Task: estimate the r²SCAN result for Hg₃Cd₃Se₂TeS₃ in Cm, no. 8.
Answer: E_mix (ref. Cd₃Hg₃Se₂Te₄ and Cd₃Hg₃Se₂S₄, both Cm) 17.88 meV per atom